Calculated properties

ordered Sn0.375Ge0.625S (space group #8), Cm configuration, 12% heteroatomic pairs
functional: GGA-PBEsol
E_rel (reference: Cm ordering, 25% unlike pairs): -0.241 meV/atom